r2SCAN+SOC run on Mo2Ag2Cu in No. 107 finished: enthalpy of formation = 0.43 eV per atom
HSE06+D3(BJ) run on Cu2VTe4 in No. 111 finished: enthalpy of formation = -0.08 eV per atom